Computed values

compound	symmetry	case	functional	remark	result
amorphous In2O3	-	O atom (bonded to 4 In; 3.54 Å from the defect) at two interstitial H from a split H2 (charge 0; as one H on metal and a hydroxyl; the metals nearest to either H are In at 1.7 Å, In at 2.7 Å, In at 2.8 Å, In at 2.9 Å and In at 3.2 Å)	DFT (r2SCAN)	not checked against measurements; a learned potential made the glass; includes a lasting rearrangement of the glass; with the core hole its sign may differ	initial-state ΔBE(O 1s) vs. the O mean in the defect-free film -0.17 eV; initial-state O 1s core-level binding energy shift relative to the same atom in the defect-free structure -0.39 eV
substitutional O_N near the interface of SiO2 on a Si3N4 substrate	-	z = 2.4 Å into a-Si3N4 (z = 0 at interface 2), bonding neighbors: 3 Si	DFT (r2SCAN)	one site in one model; shallow levels aren't counted	stable defect charge from VBM to CBM of amorphous Si3N4 1 e
alpha-Al2O3	R-3c	interstitial P	hybrid DFT (HSE06)	a lower state may be missing; this method missed its lab check on levels	structural relaxation energy after a defect of charge +4 captures an electron 1.91 eV; mean phonon energy ħω for electron capture at q = +4 95 meV; lower-bound Huang-Rhys factor for capture of an electron by the defect with charge +4 20.1; configuration-coordinate crossing-point barrier for electron capture by the +4 charge state 2.21 eV; emission peak energy for radiative electron capture in charge state +4 4.10 eV
ferroelectric orthorhombic HfO2	-	nearest-neighbor F(O)–Ti(Hf) pair, charge 0, spin 1/2, on the O site with 3 Hf at a mean 2.10 Å, about C1 symmetry, nucleus: F with 1 Ti at 2.15 Å and 2 Hf at 2.26 to 2.27 Å, part of the defect, 2.15 Å from the atom with the most spin	r2SCAN on HSE06 geometries	the electron may be partly the host's own; in a test radical the isotropic part was over 25% off the all-electron value	isotropic ¹⁹F hyperfine coupling constant 10.1 MHz; anisotropic ¹⁹F hyperfine constant b (A∥ = a + 2b) 10.5 MHz
a-GeSe2	-	one CH4 molecule, at one supercell's bottleneck, with a closest H–Se contact of 2.51 Å and its centre 2.5 Å from the nearest atom of the empty host	transition-state theory on r2SCAN+rVV10	not checked against measurements; a learned potential made the glass; uncertain by an order of magnitude or more; a real film may be far more permeable	log10 permeability coefficient (mol m⁻¹ s⁻¹ Pa⁻¹) for that cell at 25 °C, dilute gas -31.2; log10 permeability coefficient (mol m⁻¹ s⁻¹ Pa⁻¹) for that cell at 200 °C, dilute gas -25.2; log10 permeability coefficient (mol m⁻¹ s⁻¹ Pa⁻¹) for that cell at 400 °C, dilute gas -22.1
amorphous Ga-Zn-O with Ga:Zn = 1:1	-	O atom (neighbours Ga at 1.84 Å (which has 3 O), Ga at 1.84 Å (4 O), Zn at 2.03 Å (4 O); 3.35 Å from the defect) at an O vacancy holding one H (charge 0; as H on metal; the missing O was bonded to 3 Ga; nearest metals Ga at 1.6 Å, Ga at 2.0 Å, Ga at 2.1 Å, Zn at 3.2 Å and Zn at 3.3 Å)	LAK on r2SCAN geometries	not checked against measurements; a learned potential made the glass; it may ionize in a larger cell; this form is never the stable one in HSE06	¹⁷O isotropic hfcc -70.9 MHz; ¹⁷O HFC tensor principal value of least magnitude -59.4 MHz; intermediate-magnitude principal component of the oxygen-17 hyperfine interaction -59.7 MHz; ¹⁷O HFC tensor principal value of greatest magnitude -93.7 MHz
amorphous mixed oxide of indium, gallium and zinc in the atomic proportions 1:4:1	-	Ga atom (neighbours O at 1.81, 1.85 and 1.93 Å; H at 1.57 Å; nearest metal Ga at 3.08 Å; 1.57 Å from the defect) at an O vacancy holding one H (charge -1; as H on metal; the missing O was bonded to 2 Ga and 1 Zn; nearest metals Zn at 1.6 Å, Ga at 1.7 Å, Ga at 1.9 Å, Ga at 3.2 Å and Ga at 3.2 Å)	HSE06 on r2SCAN geometries	such values missed their lab check; a learned potential made the glass; metals trap two of the electrons, and in HSE06 such forms are almost never as stable as charge +1	gallium-71 quadrupolar coupling C_Q 29.3 MHz; electric-field-gradient (EFG) asymmetry η 0.27
GaN(10-10), with one F on each top Ga and one H on each top N	-	recoil ejection of F from the surface, kick along the outward normal to the F atom, which has 1 F-Ga bond to the surface and is outermost, 0.99 nm² cell at 0 K, one trajectory after a recoil of 6.153 eV	r2SCAN molecular dynamics	-	F rise (t = 7.09 fs) 0.54 Å; F rise (t = 15.47 fs) 1.06 Å; F rise (t = 24.47 fs) 1.52 Å; F rise (t = 37.97 fs) 2.05 Å; F rise (t = 52.97 fs) 2.54 Å; F rise (t = 69.47 fs) 3.01 Å
all-amorphous Al2O3-on-InGaZnO4 stack	-	Zn atom (bonded to 4 O at 1.98 to 2.17 Å and 1 F at 2.19 Å; bonded to the added F; 7.0 Å into the amorphous InGaZnO4 from the other interface) at an O vacancy with added F (charge +1; 6.3 Å into the amorphous InGaZnO4 from the interface) in a stack	r2SCAN ΔSCF on HSE06 geometries	atoms' shifts narrowly missed their lab check; one small model of the interface	change in the same atom's Zn 2p binding energy on introducing the defect 0.51 eV
wurtzite AlN	-	nearest-neighbor O(N)–Sc(Al) pair, charge 0, spin 1/2, about C1 symmetry, nucleus: N with 4 Al at 1.87 to 1.90 Å, 3.57 Å from the atom with the most spin	hybrid DFT (HSE06)	the sign means little, as η is near 1	e²Qq/h (¹⁴N) -0.18 MHz; EFG asymmetry (V_xx − V_yy)/V_zz 0.97
4H-SiC	P63mc	Cl on C's site next to interstitial N, 4H polytype, charge -1, spin 1/2, on the hexagonal site of C, about Cs symmetry, nucleus: Si with 4 C at 1.84 to 1.90 Å and 1 Si at 2.51 Å, 2.51 Å from the atom with the most spin, mean of 2 alike	r2SCAN on HSE06 geometries	-	Voronoi atomic spin population ρ 0.042 electrons
adsorbed Al(C2H5)3 on Al3Sc(111) (mixed Al/Sc termination, Br precoverage 6.9 nm⁻²)	-	slab cell with a surface area of 1.16 nm²	r2SCAN+rVV10//rev-vdW-DF2	the same calculation in rev-vdW-DF2 missed its lab check on clean surfaces; it binds differently on the clean surface	weakening of adsorption relative to the clean surface (positive if weaker) 0.82 eV